DFT results

- tetragonal NbO5V (P4_2/m): r2SCAN ion-clamped dielectric constant (r²SCAN) 4.86
- triclinic CrN5P2 (P-1): r2SCAN+rVV10 calculated density 2.98 g/cm^3, decomposition energy (negative if stable) 97 meV per atom, atomisation energy per atom 4.80 eV per atom
- Cs4Sb2IBrCl10 (P4mm): HSEsol calculated band gap with SOC 0.86 eV, calculated density 3.71 g/cm^3, decomposition energy (negative if stable) 11 meV per atom
- cubic N4Ta3Ti (Pm-3m): r2SCAN ΔEf -1.24 eV per atom
- monoclinic CuF2Hf (P2): r2SCAN (remark: the magnetic order is undecided) largest site-resolved magnetic moment 0.14 μB, saturation magnetisation μ_0M_s 0.02 T, unsigned degree of spin polarisation at EF 3 %
- orthorhombic RuSTe (Pca2_1): r2SCAN+rVV10 ΔEf -0.50 eV per atom
- monoclinic AsInMnO5 (C2/c): r2SCAN shear modulus μ 51 GPa, elastic modulus 136 GPa
- monoclinic As4Ni3Ti2 (P2_1/m): r2SCAN+rVV10 calculated density 7.19 g/cm^3, decomposition energy (negative if stable) 55 meV per atom, atomisation energy per atom 4.72 eV per atom, total density of states (TDOS) at EF 0.59 per eV per atom